formula; space group; case; method; remark; result
AlN; P63mc; ordered alloy with Y on 1 of 4 Al sites, wurtzite structure, neutral Al3YN4 cell of symmetry P3m1, Y fills whole (0001) planes, in shear on (10-10) along [-12-10], other stresses relaxed; DFT (r2SCAN); "the cell distorts with no load, and only one orientation of that was followed; a plane has slipped, so the cell is no longer wurtzite"; "strain normal to the shear plane at 1.4% shear strain 0.0 %; strain normal to the shear plane at 3.5% shear strain 0.1 %; strain normal to the shear plane at 7% shear strain 0.5 %; strain normal to the shear plane at 10.5% shear strain 1.0 %; strain normal to the shear plane at 14% shear strain 1.7 %; strain normal to the shear plane at 17.5% shear strain 2.5 %"
HfO2(001) (monoclinic, clean surface); -; "N atom (bonded to 2 C and Hf, and to Hf of the surface; N-C 1.47 Å, N-Hf 2.29 Å, N-surface Hf 2.22 Å) of intact adsorbed HfCp(NMe2)3, at a coverage of 0.95/nm²"; r2SCAN on r2SCAN+rVV10 geometries; "the surface is metastable, as it has a lower form; partly dissociated, with a bond stretched by over 18%; a bond of the surface opens"; "Bader effective charge of nitrogen in the ground state -1.30 e; Bader atomic charge q(N) in the core-hole final state, hole charge counted -1.22 e; increase in the adsorbate's Bader electron population with the core hole (an overestimate of the charge transfer) 0.23"
O vacancy with added H and Cl near the interface of SiO2 on Si(001) (model 2); -; in the silicon, 0.8 Å away from interface 1; hybrid DFT (HSE06); "one site in one model; not checked against measurements"; "passivation energy relative to free H and Cl atoms (positive for binding), charge state 0 unchanged 4.50 eV; binding energy (positive if bound) relative to a free H atom and a free Cl atom (Fermi level at the VBM of Si) 4.50 eV; binding energy (positive if bound) relative to a free H atom and a free Cl atom (Fermi level at mid-gap of Si) 4.50 eV; binding energy (positive if bound) relative to a free H atom and a free Cl atom (Fermi level at the CBM of Si) 4.50 eV"
wurtzite GaN co-doped with Mg (25% of cation sites) and Mo (8.33% of cation sites); -; zero stress, single Ga32Mg12Mo4N48 SQS, lowest-energy unconstrained switching path found, 48 f.u. reversed; HSE06 on r2SCAN+rVV10 geometries; -; calculated E_gap (at the transition state) 1.3 eV